Simulation summary

Formula & Space group & Theory & Result \\
\hline
manganese palladium antimonide (MnPd$_4$Sb) & C2/m, no. 12 & r²SCAN + spin-orbit coupling & magnetic anisotropy constant 0.10 MJ/m³; magnetic anisotropy energy 0.061 meV per magnetic atom; magnetic anisotropy field 0.48 T; magnetic hardness parameter 0.67 \\
Cu2ZnMnTe4 & I-42m & r²SCAN + spin-orbit coupling & magnetic anisotropy constant 1.74 MJ/m³; magnetic anisotropy energy 2.3 meV per magnetic atom \\